First-principles data

GGA-PBEsol predicts that CaMg$_{5}$AlIn [#15] has a highest Γ-point phonon frequency of the simulation cell of 282.2 cm^-1. MACE-MPA-0 (machine-learned potential) gives Cr4FeAl6 [Immm] (remark: not the ground state) a highest Γ-point phonon frequency of the simulation cell of 376.4 cm^-1 and a mixing enthalpy with respect to Immm Fe$_{5}$Al$_{6}$ and Immm Cr$_{5}$Al$_{6}$ of -27.14 meV/atom. rigid-ion Morse (force field) gives TiGe$_{2}$O$_{6}$ [#21] a highest Γ-point phonon frequency of the simulation cell of 1038 cm^-1. SevenNet-l3i5 (machine-learned potential) gives GaAlPt2Ag2 [No. 6] a highest Γ-point phonon frequency of the simulation cell of 328.2 cm^-1. rigid-ion Morse (force field) gives BaCa$_{2}$MgSn$_{2}$O$_{8}$ [#147] a highest Γ-point phonon frequency of the simulation cell of 810.1 cm^-1. PET-MAD-S 1.6 (machine-learned potential) predicts that LiCa$_{5}$Zn$_{5}$Sn [#44] has a highest Γ-point phonon frequency of the simulation cell of 288.1 cm^-1. rigid-ion Morse (force field) predicts that ordered Sn$_{0.5}$Si$_{0.5}$O$_{2}$ [#109] has a highest Γ-point phonon frequency of the simulation cell of 994.3 cm^-1. GGA-PBEsol predicts that ordered Hf$_{0.5}$Ti$_{0.5}$NiSi [#115] has a highest Γ-point phonon frequency of the simulation cell of 377.1 cm^-1 and a mixing enthalpy with respect to F$\bar{4}$3m TiNiSi and F$\bar{4}$3m HfNiSi of 13.76 meV/atom. r²SCAN predicts that Fe$_{5}$Ge$_{3}$ [#229] (remark: doubtful) has a highest Γ-point phonon frequency of the simulation cell of 264.2 cm^-1 and a m$_{L}$ (most magnetic element) of 0.064 μB. SevenNet-l3i5 (machine-learned potential) predicts that Mn4Co6SiGe [Amm2] has a highest Γ-point phonon frequency of the simulation cell of 353.2 cm^-1 and a mixing enthalpy with respect to Cmmm Mn$_{2}$Co$_{3}$Si and Cmmm Mn$_{2}$Co$_{3}$Ge of 6.318 meV/atom. SevenNet-l3i5 (machine-learned potential) gives Mn2FePdCoNi [I4mm] (remark: doubtful: it relaxed to a cell whose proportions differ from the given one's by over 8%) a highest Γ-point phonon frequency of the simulation cell of 395.9 cm^-1 and a mixing enthalpy with respect to P4mm Mn$_{2}$FePdNi$_{2}$ and P4mm Mn$_{2}$FePdCo$_{2}$ of 13.24 meV/atom. DFT-LDA predicts that Sn4Te3Se [Pm-3m] (remark: doubtful: differences from other cells or methods may come from unequal k-meshes, smearings or other settings) has a highest Γ-point phonon frequency of the simulation cell of 106.8 cm^-1. GGA-PBEsol predicts that ordered Ba$_{0.5}$Sr$_{0.5}$ZrO$_{3}$ [#44] has a highest Γ-point phonon frequency of the simulation cell of 784.3 cm^-1 and a mixing enthalpy with respect to Imma SrZrO$_{3}$ and Imma BaZrO$_{3}$ of 7.715 meV/atom. MACE-MPA-0 (machine-learned potential) predicts that Hf$_{2}$TaTiV$_{4}$Ge$_{4}$ [#38] has a highest Γ-point phonon frequency of the simulation cell of 289.0 cm^-1 and a mixing enthalpy with respect to Cmcm HfTiV$_{2}$Ge$_{2}$ and Cmcm HfTaV$_{2}$Ge$_{2}$ of -2.307 meV/atom. MACE-MPA-0 (machine-learned potential) predicts that BaPbRu2O6 [P3m1] has a highest Γ-point phonon frequency of the simulation cell of 599.8 cm^-1. GGA-PBEsol gives Nb6IrAu [Pm-3] a highest Γ-point phonon frequency of the simulation cell of 282.7 cm^-1, a Hill-averaged Poisson ratio of 0.316, a longitudinal wave velocity of the polycrystalline aggregate of 5.451 km/s, a v$_{t}$ (polycrystal) of 2.825 km/s and a Debye temperature derived from elastic moduli of 366.2 K. PET-OMat-S (machine-learned potential) predicts that Ca$_{4}$MgCo$_{3}$S$_{8}$ [#42] has a highest Γ-point phonon frequency of the simulation cell of 419.5 cm^-1 and a mixing enthalpy with respect to Pmmn CaMgS$_{2}$ and Pmmn CaCoS$_{2}$ of 47.02 meV/atom. MACE-MPA-0 (machine-learned potential) predicts that Cs$_{2}$TaBr$_{3}$ClI$_{2}$ [#42] has a highest Γ-point phonon frequency of the simulation cell of 276.3 cm^-1 and a mixing enthalpy with respect to I4/mmm Cs$_{2}$TaCl$_{4}$I$_{2}$ and I4/mmm Cs$_{2}$TaBr$_{4}$I$_{2}$ of -2.445 meV/atom. EAM (force field) predicts that MoCu5 [R32] has a highest Γ-point phonon frequency of the simulation cell of 247.2 cm^-1. SevenNet-0 (machine-learned potential) predicts that BeHg$_{3}$Te$_{2}$S$_{2}$ [#35] has a highest Γ-point phonon frequency of the simulation cell of 451.6 cm^-1. GGA-PBEsol gives ordered Hf$_{0.5}$Zr$_{0.25}$Ti$_{0.25}$O$_{2}$ [#44] a highest Γ-point phonon frequency of the simulation cell of 796.7 cm^-1 and a mixing enthalpy with respect to Immm Hf$_{3}$TiO$_{8}$ and Immm Zr$_{3}$TiO$_{8}$ of 1.366 meV/atom. GGA-PBEsol gives K2MnF5 [P4/mmm] (remark: not the ground state) a highest Γ-point phonon frequency of the simulation cell of 547.3 cm^-1 and a largest local magnetic moment (spin contribution) of 3.646 μB. MACE-MPA-0 (machine-learned potential) gives ordered BeSi$_{0.5}$Ge$_{0.5}$P$_{0.5}$Sb$_{0.5}$As [#1] a highest Γ-point phonon frequency of the simulation cell of 552.6 cm^-1 and a mixing enthalpy with respect to P1 Be$_{2}$Ge$_{2}$PSbAs$_{2}$ and P1 Be$_{2}$Si$_{2}$PSbAs$_{2}$ of -2.402 meV/atom. PET-OMAD-S (machine-learned potential) predicts that Sr2MoW3S12 [C2] has a highest Γ-point phonon frequency of the simulation cell of 425.1 cm^-1 and a mixing enthalpy with respect to C2/m SrW$_{2}$S$_{6}$ and C2/m SrMo$_{2}$S$_{6}$ of -0.829 meV/atom.